Simulation summary

ordered Sn₃.₅Si₀.₅Pb₃ (space group R3m, No. 160) by LDA (remark: doubtful: it includes the strain energy of another functional's geometry) -> E_f 0.2 eV atom⁻¹